DFT results

orthorhombic Cd₄PbSe₅ (Imm2), [100], [010] shear strain component = +1.8% by DD-RSH-CAM+SOC -> theoretical band gap 2.13 eV
trigonal Ag₂NaTe₂Tl (P3̄m1), cell parameters taken from NaTlAu₂Te₂ by DFT-HSE06 -> theoretical band gap 1.07 eV